Computed values

r²SCAN with HSE06 band edges run on hafnon (HfSiO4), N interstitial finished: ε(-1/-3) − Ev = 4.75 eV, Ec − ε(-1/-3) = 2.50 eV
DD-RSH-CAM run on Al2TeSe2 (I41md), Te on the Al site finished: ε(+3/+2) − Ev = 0.06 eV, Ec − ε(+3/+2) = 3.73 eV, ε(+2/+1) − Ev = 0.36 eV, Ec − ε(+2/+1) = 3.42 eV, ε(+1/0) − Ev = 1.08 eV, Ec − ε(+1/0) = 2.70 eV
r2SCAN meta-GGA run on zinc-blende CdTe (F-43m), vacancy of Te next to interstitial H finished: ε(+3/+1) − Ev = -0.25 eV, ε(+1/-1) − Ev = 1.11 eV
HSE06 hybrid DFT run on Sm(SeO3)Cl (Pnma), Mg on Sm's site (remark: further charges may be stable; 4f levels left out) finished: ε(0/-1) − Ev = 0.81 eV, Ec − ε(0/-1) = 5.23 eV
HSE06 hybrid DFT run on orthorhombic BeSiN2 (Pna21), vacancy on the N sublattice, Wyckoff position 4a (0.08, 0.62, 0.37) finished: ε(+3/+1) − Ev = 0.96 eV, Ec − ε(+3/+1) = 5.54 eV, ε(+1/0) − Ev = 4.50 eV, Ec − ε(+1/0) = 2.00 eV, ε(0/-1) − Ev = 4.89 eV, Ec − ε(0/-1) = 1.61 eV
DD-RSH-CAM run on InAlAs2 (R3m), As vacancy, site 3a at 0 0 0.62 finished: ε(+1/0) − Ev = 0.74 eV, Ec − ε(+1/0) = 0.78 eV, ε(0/-1) − Ev = 0.93 eV, Ec − ε(0/-1) = 0.59 eV
r²SCAN with HSE06 band edges run on Ca3In2Si3O12 (Ia-3d), Li on Ca's site (remark: further charges may be stable) finished: ε(0/-1) − Ev = 1.71 eV, Ec − ε(0/-1) = 3.96 eV
HSE06 hybrid DFT run on Mg3Al2Si3O12 (Ia-3d), H interstitial finished: ε(+1/-1) − Ev = 4.86 eV, Ec − ε(+1/-1) = 2.20 eV